DFT results

YAu3 (space group Pm-3n)
functional: r²SCAN
volume-normalised absorption cross-section of a small spherical particle in water over 400–700 nm: 15 μm²/μm³
volume-normalised absorption cross-section of a small spherical particle in water over 700–1350 nm: 5.4 μm²/μm³

Sc₄GeP₂ (space group Cmcm, no. 63)
functional: r²SCAN
Sc 3d electron count per atom (filled states): 1.8
normalized first moment of the occupied Sc 3d projected density of states about E_F: -2.23 eV
Ge 4s electron count per atom (filled states): 1.5
normalized first moment of the occupied Ge 4s projected density of states about E_F: -8.37 eV
Ge 4p electron count per atom (filled states): 3.5
normalized first moment of the occupied Ge 4p projected density of states about E_F: -2.03 eV

Ba2Pd6SnP (space group R-3m)
functional: r²SCAN
ω_p: 2.88 eV
rms Fermi velocity ⟨v_F²⟩^(1/2): 4.09 ×10⁵ m/s
resistivity–mean free path product (ρλ): 26.5 ×10⁻¹⁶ Ω m²
minimum plasma frequency: 2.18 eV
ħω_p (max): 3.17 eV
product of resistivity and electron mean free path along the most favourable axis: 22.9 ×10⁻¹⁶ Ω m²

InNb(PO4)2 (space group C2/m)
functional: HSE06
calculated energy gap: 2.73 eV

Nb3RhC (space group Cmcm)
functional: r²SCAN
Fermi-level density of states: 0.74 per eV per atom

K₂TcI₄Br₂ (space group C2/m, no. 12)
functional: r2SCAN+rVV10
CBM effective mass: 2.30 mₑ

HoAl3(BO3)4 (space group R32)
functional: r²SCAN
m_e* in the ab plane: 6.5 mₑ
electron effective mass along c: 1.4 mₑ

yttrium iridium phosphide (YIr₃P) (space group I4mm, no. 107)
functional: r²SCAN
ω_p: 3.51 eV
rms Fermi velocity ⟨v_F²⟩^(1/2): 3.97 ×10⁵ m/s
resistivity–mean free path product (ρλ): 16.8 ×10⁻¹⁶ Ω m²
minimum plasma frequency: 2.81 eV
ħω_p (max): 3.81 eV
product of resistivity and electron mean free path along the most favourable axis: 14.3 ×10⁻¹⁶ Ω m²